Calculated properties

| Compound | Space group | System | Functional | Result |
|---|---|---|---|---|
| Ti3SnC | #63 | - | PBEsol+DMFT at 600 K with a fixed double counting, paramagnetic | paramagnetic DMFT band gap 0.0 eV; effective mass enhancement from dynamical mean-field theory 1.19; DMFT Sommerfeld coefficient per mole of formula units 8.2 mJ/(mol K²); largest DMFT instantaneous local moment m_inst along the spin quantisation axis 1.61 μ_B; largest long-lived local moment along one axis in paramagnetic DMFT 0.15 μ_B |
| TiAl2 | I41/amd | - | PBEsol+DMFT at 600 K with a fixed double counting, paramagnetic | paramagnetic DMFT band gap 0.0 eV; effective mass enhancement from dynamical mean-field theory 1.16; DMFT Sommerfeld coefficient per mole of formula units 2.6 mJ/(mol K²); instantaneous local moment from dynamical mean-field theory 1.656 μ_B; long-time μ_loc (DMFT) 0.09 μ_B |
| Fe3CoGa | #8 | u: 4.0, double counting: fixed, bands: r2scan, kelvin: 600 | r2SCAN+DMFT at 600 K with U = 4 eV and a fixed double counting, paramagnetic | paramagnetic DMFT band gap 0.0 eV; largest long-lived local moment along one axis in paramagnetic DMFT 2.17 μ_B; largest DMFT instantaneous local moment m_inst along the spin quantisation axis 2.54 μ_B |
| ZrNi4As2 | #136 | - | PBEsol+DMFT at 600 K with a fixed double counting, paramagnetic | paramagnetic DMFT band gap 0.0 eV; effective mass enhancement from dynamical mean-field theory 1.37; DMFT Sommerfeld coefficient per mole of formula units 22.3 mJ/(mol K²); largest DMFT instantaneous local moment m_inst along the spin quantisation axis 0.99 μ_B; largest long-lived local moment along one axis in paramagnetic DMFT 0.09 μ_B |